According to DFT (PBEsol), a (10-10) surface slab of ZrN (~8 Å thick, outermost N replaced by C) has a work function of 4.62 eV.

According to DFT (PBE), the (100) surface of TaMo [Cmmm] (6.4 Å thick layer) has a work function of 3.92 eV.

At the vdW-DF-C09 level, the (11-20) surface of LaY [P-6m2] (8.9 Å thick layer) shows a work function of 2.24 eV.

According to DFT (PBE), the (10-10) surface of VNbC2 [R-3m] (3.5 Å thick layer) has a work function of 3.88 eV.

According to DFT-LDA, the (11-20) surface of TaWN2 [P-6m2] (4.4 Å film) has a work function of 4.07 eV.

At the DFT (r2SCAN) level, the (11-20) surface of MoRu [P-6m2] (5.5 Å thick layer) shows a work function of 4.36 eV.

According to DFT (PBEsol), the (11-20) surface of K4ZnCSe [R3m] (11.1 Å film) (remark: doubtful) has a work function of 1.47 eV.

According to DFT (PBEsol), the (11-20) surface of AlB2-type LuB2 [P6/mmm] (6.4 Å thick layer) has a work function of 3.59 eV.

At the DFT (PBEsol) level, a neutral Ga vacancy in a sheet of GaTe (36-atom cell) shows a work function of 5.22 eV.

At the DFT (r2SCAN) level, a neutral vacant tantalum site in a sheet of TaSe2 (calculated in a cell of 36 atoms) shows a work function of 4.99 eV.

At the DFT (PBEsol) level, a two-dimensional crystal of TaNbCS2 shows a work function of 5.60 eV.

According to DFT (PBEsol), a (100) surface slab of HfTi2 (~7 Å thick ({111} of the parent cubic lattice)) has a work function of 4.57 eV.

According to DFT (PBEsol), a two-dimensional crystal of HfTe2 [P-3m1] (2L) has a work function of 4.79 eV.

As measured, Fe (Im-3m) has a work function of 4.31 eV (average of many determinations). According to PW91, the (11-20) surface of hcp Fe [P63/mmc] (7.3 Å film) (remark: doubtful) has a work function of 4.51 eV.

At the DFT (PBE) level, the (100) surface of WGeSi [Cmcm] (9.3 Å thick layer) shows a work function of 4.40 eV.

At the DFT (PBE) level, the (111) surface of L12 Pd3Fe (8.8 Å thick layer) shows a work function of 4.97 eV.

According to DFT-LDA, the (110) surface of ordered PtCd0.5Zn0.5 [P4/mmm] (4.1 Å thick layer) has a work function of 4.74 eV.

According to DFT (PBEsol), the (11-20) surface of B2NP [R3m] (10.2 Å film) has a work function of 4.79 eV.

According to DFT (r2SCAN), fluorine at the oxygen position in a sheet of Tl2O (1 in every 12 substituted) (remark: doubtful) has a work function of 3.46 eV.

At the DFT (PBE) level, the (001) surface of MgAl [P2/m] (7.6 Å thick layer) shows a work function of 3.38 eV.

At the DFT (PBEsol) level, a (10-10) surface slab of TaN (~8 Å thick) shows a work function of 4.38 eV.

At the DFT (PBEsol) level, the (100) surface of NaGa4 [I4/mmm] (8.4 Å thick layer) shows a work function of 3.90 eV.

According to DFT (PBE), the (010) surface of ZrRuP [Pnma] (3.9 Å film) has a work function of 4.08 eV.

According to DFT (PBEsol), the (110) surface of VTaC2 [P4/mmm] (6.5 Å film) has a work function of 3.88 eV.